DFT results

trigonal PtO2 in P-3m1 by r2SCAN+rVV10 -> χ (monolayer) 5.16 eV, layer height h from lowest to highest nucleus 1.89 angstrom, relaxation strain of the exfoliated layer -0.5 %, interlayer spacing in the crystal 4.02 angstrom, distance of closest approach between atoms of different layers 2.82 angstrom
c-BN, pair made of a sulfur dopant on a nitrogen site and the nitrogen vacancy by HSE06 hybrid DFT (remark: S_N–v_N(-2) can rearrange into a lower defect; S_N–v_N(-2) has rearranged away from the named sites; S_N–v_N can rearrange into a lower defect; shallow levels aren't counted) -> lowest stable charge state q_min -2 e